Calculated properties

HfPtSSe3 in P3m1, no. 156 | PBE (remark: doubtful: it includes the strain energy of another functional's geometry) | E_form: -0.9 eV/atom
GaAlAs2 in P3m1 | MACE-MPA-0+D3(BJ) (machine-learned potential) | Voigt–Reuss–Hill shear modulus: 33.39 GPa | Hill-averaged Young's modulus: 88.24 GPa | elastic constant C11: 130.1 GPa | elastic constant C12: 65.61 GPa | elastic constant C13: 46.93 GPa | elastic constant C33: 162.8 GPa